Computed values

* boron arsenide in #216, Tl solute atom at an B lattice site, coherent TB on (111),, rotation-type twin, total supercell charge 0: r²SCAN (VASP) QTAIM charge of Tl in the site adjacent to the fault plane 0.2 e, minimum Tl–As separation for the site nearest the fault plane 2.447 angstrom, distance of the Tl atom from its nominal position when occupying the site nearest the fault plane 0.03 angstrom, Bader charge of Tl far from the fault 0.2 e, shortest Tl–As bond length far from the fault 2.443 angstrom, off-center displacement of Tl far from the fault 0.01 angstrom
* HfO₂ glass, one H2 molecule, at the minimum-energy site of one simulation cell, centre 2.41 Å from the closest atom of the guest-free glass, closest contact H···O = 2.20 Å: PBE0-D3(BJ) on r²SCAN+rVV10 geometries (remark: not checked against measurements; a learned potential made the glass; for the intact gas, which may also react with the glass) incorporation energy relative to the isolated gas species (negative if bound) -0.08 eV
* [Ni(NH₂OH)₂(H₂O)₄]2+ in water, octahedral, triplet, ligand bound by 2 amine N, protonated at O on N ×2; ligand, in any protonation state: hydroxylamine: ωB97M-V/SMD//B3LYP-D4 with 12 explicit outer waters total outer-water charge (IAO) 0.45 e
* hydroxylated m-ZrO₂(1̄11), bridging OH coverage 4.5 nm⁻², reaction O-H* + HfCp2Me2 → O-Hf(C5H5)Me2* + CpH (HfCp2Me2 = bis(cyclopentadienyl)dimethylhafnium), 1.33 nm² surface unit cell: ωB97M-V//r²SCAN+rVV10 (remark: not checked against measurements) ΔEr for forming the adsorbed products from the non-interacting reactants -1.20 eV, ΔEr for non-interacting reactants going to non-interacting products -0.54 eV, reaction energy including product desorption, relative to the separated reactants, with the surface annealed -0.73 eV, product desorption energy 0.66 eV
* an interstitial O2 molecule in amorphous Ga-Zn oxide (Ga:Zn = 2:1), at a site beside a void where it rests at charge 0 as a triplet O2 molecule, with O bonded to Zn at 2.34 Å, and O bonded to no metal: DD-PBE0 (remark: a learned potential made the glass; not checked against measurements, and a related check on crystals missed; one site in one model; includes a lasting rearrangement of the glass) effective correlation energy U 0.57 eV
* splitting of MoO(C₂H₄)Cl₃* into co-products MoOCl₃* and C₂H₄* on the (110) face of molybdenum: RPBE//rev-vdW-DF2 (remark: only an estimate, as no saddle converged) forward barrier Ea,fwd, referenced to the adsorbed reactant 0.99 eV
* Ni₅Al₃ in #65, relaxed using the r2SCAN functional, c the shortest axis and b the longest: HSE06 + Boltzmann transport with a constant mean free path (remark: the same calculation in r2SCAN missed its lab check) apparent charge-carrier density from the modulus of the mean Hall constant at 295 K 2.60 ×10²² cm⁻³, Hall mobility per nm of mean free path at 295 K 1.87 cm²/(V s)
* gaseous IrMe(CO)⁻, doublet, anion of: carbonyl(methyl)iridium: ωB97X-D3(BJ) length of the shortest bond between central Ir and ligand C 1.821 angstrom, longest Ir–C distance from the central atom to a ligand 2.143 angstrom, C–Ir–C interatomic angle 179 °
* amorphous TiO2, reaction Ti-O + NH3 → Ti-NH2 + H-O of one molecule with one Ti-O bond, at one 1.92 Å bond picked for a low transition state, with the attacked Ti bonded to 5 O, and the leaving O to 3 Ti at angles of 105° and 114° to the bond: r²SCAN on r²SCAN+rVV10 geometries (remark: barely checked against measurements; a learned potential made the glass; other bonds change too; probably about 0.2 eV too low, to judge by coupled cluster on molecules; the search is unsure in glasses with a metal; includes the molecule's move from another atom, where it may react more easily; the attacked bond doesn't fully break) barrier height from the molecule's lowest-energy configuration adjacent to the bond 1.17 eV
* elementary step Ti(NH₃)Br₃* → TiBr₃* + NH₃* on TiN(100) with mixed N/Ti termination: harmonic transition-state theory on rev-vdW-DF2 (remark: this method missed its lab check on barriers) log10(kf/s⁻¹) at 200 °C 5.2, log10(kf/s⁻¹) at 300 °C 6.5, log10(kf/s⁻¹) at 400 °C 7.4
* a-SiO₂ with a surface OH coverage of 4.1 per nm², reaction [C5H9O2]* + Hf(NMe2)4 → NMe2* + [C5H9O2]Hf(NMe2)3 (Hf(NMe2)4 = tetrakis(dimethylamido)hafnium) at a full inhibitor layer of pivalic acid (bound by tBuCOOH + OH* → C5H9O2* + H2O; 2.8 per nm²), surface cell area 1.45 nm², p = 10 Pa: transition-state theory on rev-vdW-DF2//r²SCAN+rVV10 (remark: not checked against measurements; an unconfirmed saddle; one patch of a glass that a learned potential made; the slab has a lower form; with estimated vibrations) log10 of the rate constant from the adsorbed state in s⁻¹ at 250 °C -10.8
* disilicon dinitride oxide in #36, missing Si atom (VSi), spin-polarized, total moment 0 μB at charge state 0 and 1 μB at charge state -1, not the lowest-energy structure but a metastable one at charge state -1: hybrid DFT (HSE06) (remark: one charge is never the lowest (negative U); such barriers missed their lab check, and real ones can be far lower) height of the crossing point above the initial-state minimum in the configuration coordinate diagram, electron capture at q = 0 1.19 eV, Marcus barrier for conduction-band electron capture by the 0 charge state 1.09 eV, classical h⁺ capture barrier (CCD curve crossing, q_initial = -1) 1.18 eV, Marcus-theory energy barrier to hole capture, initial charge -1 0.91 eV
* 2×1-reconstructed Si₀.₅Ge₀.₅(100) surface, one H per dimer atom, etch step (*Ge)(*GeH)(*Si)SiF + HF(g) → (*Ge)(*Si)SiF2 + *GeH2 (HF breaking the Si-Ge dimer bond), initial bond lengths at one Si site: Si–F 1.61 Å, Si–Si 2.36 Å, Si–Ge 2.39 and 2.45 Å, cell area 1.22 nm²: transition-state theory on HSE06-D3(BJ)//r²SCAN+rVV10 (remark: r2SCAN+rVV10 missed its lab check on barriers; one random arrangement of the alloy) log10 of the rate of passing over the activation barrier in s⁻¹ per available site, gas reactant at 1 Torr, 25 °C -15.7, log10 of the rate of passing over the activation barrier in s⁻¹ per available site, gas reactant at 1 Torr, 250 °C -7.6, log10 of the rate of passing over the activation barrier in s⁻¹ per available site, gas reactant at 1 Torr, 600 °C -3.2, log10 k_ads→TS (s⁻¹) at 25 °C, adsorbed state as reactant -11.1, log10 k_ads→TS (s⁻¹) at 250 °C, adsorbed state as reactant -1.0, log10 k_ads→TS (s⁻¹) at 600 °C, adsorbed state as reactant 4.4
* gallium-doped wurtzite AlN (83.3% of cation sites), fully relaxed Ga₄₀Al₈N₄₈ supercell, one special quasi-random structure: r²SCAN+rVV10 mean BEC of Ga perpendicular to c 2.62 e, mean Z*33 of Ga (3 ∥ c) 2.75 e, mean BEC of Al perpendicular to c 2.59 e, mean Z*33 of Al (3 ∥ c) 2.72 e, mean BEC of N perpendicular to c -2.61 e, mean Z*33 of N (3 ∥ c) -2.74 e
* amorphous In-Ga-Zn-O (In:Ga:Zn = 1:4:1), Ga atom (bonded to 5 O; 3.39 Å from the defect) at interstitial H (charge -1; as H on metal; nearest metals Ga at 1.6 Å, Ga at 2.5 Å, In at 2.7 Å, Ga at 2.9 Å and Ga at 3.4 Å): LAK on r²SCAN geometries (remark: such values missed their lab check; a learned potential made the glass; usually not the lowest form at this charge) ⁷¹Ga quadrupolar coupling constant C_Q -8.0 MHz
* amorphous InGaZnO4, Zn atom (bonded to 5 O; 3.22 Å from the defect) at an O vacancy holding one H (charge +1; as H on metal; the missing O was bonded to 2 Ga and 1 Zn; nearest metals Ga at 1.8 Å, Zn at 2.0 Å, Ga at 2.8 Å, Zn at 3.2 Å and In at 3.3 Å): DFT (r2SCAN) (remark: such values missed their lab check; a learned potential made the glass) ⁶⁷Zn NMR quadrupolar coupling parameter C_Q -22.2 MHz, EFG tensor asymmetry 0.86